## tetragonal HfTiMoPt (P4mm)
r2SCAN results
calculated energy band gap: 0.0 eV

## monoclinic Ca2La4CoNi3 (Cm), -2% biaxial strain in the (001) plane
PBEsol results
mean atomic volume: 25 Å^3/atom

## monoclinic ordered ZnTe0.75Se0.25 (Cm)
MACE-MPA-0 (machine-learned potential) results
remark: doubtful: this method may have relaxed the cell to another structure than the given one
mean atomic volume: 32 Å^3/atom

## Ni4ZnAl3 (P4/mmm)
HSE06 results
N(E) within ~0.2 eV of EF: 0.301 states/eV per atom

## tetragonal GdNbO4 (I4_1/amd)
r2SCAN results
minimum optical phonon frequency ω_min at the Γ point (imaginary modes negative): 83.42 1/cm

## cubic SrPbF6 (Fm-3m)
WC results
calculated smallest direct gap: 3.940 eV

## CoPt8 (I4/mmm), +1.5% biaxial strain in the (001) plane, other dimensions held
HSE06 results
N(E) within ~0.2 eV of EF: 0.587 states/eV per atom
near-EF spin polarization: -7.70 %
max. atomic spin moment ms: 2.542 Bohr magnetons

## orthorhombic SnGeSiN4 (Imma)
MS0 results
orientationally averaged effective hole mass (harmonic average): 0.621 m0

## trigonal RbPtO6I (P312)
SevenNet-0 (machine-learned potential) results
G_VRH: 18.35 GPa
VRH Young's modulus: 48.56 GPa
elastic stiffness coefficient c11: 110.3 GPa
elastic stiffness coefficient c12: 64.19 GPa
elastic stiffness coefficient c13: 19.20 GPa
elastic stiffness coefficient c33: 46.91 GPa

## monoclinic SrPtAs2O8 (C2/m), on the lattice of BaPtAs2O8
PBEsol results
one-third of the trace of the high-frequency dielectric tensor: 4.098
polarization-averaged long-wavelength refractive index: 2.024

## orthorhombic V2Rh3 (Immm), at 12 GPa
r2SCAN results
unit cell dimension a: 2.686 Å
lattice parameter b: 3.521 Å
length of lattice vector c: 13.71 Å
D_calc: 10.52 g/cc
mean distance to the closest neighbouring atom: 2.551 Å
shortest V nearest-neighbour distance: 2.528 Å

## BaNa2Y (P4/mmm), on the lattice of BaCa2Y
HSE03 results
calculated energy band gap: 0.0 eV

## tetragonal Al3BN2P2 (P-4m2), +2.4% biaxial strain in the (001) plane, other dimensions held
GW (G₀W₀@PBE) results
calculated energy band gap: 1.5 eV

## CaMn2Si2N (I4/mmm)
r2SCAN results
remark: not the ground state
calculated energy band gap: 0.0 eV

## orthorhombic W2IrPt (Cmmm)
PET-OMat-S (machine-learned potential) results
formation energy per atom: -0.2 eV/atom

## hexagonal ZnMoN2 (P6_3mc), +3% biaxial strain in the (10-10) plane
WC results
calculated energy band gap: 0.0 eV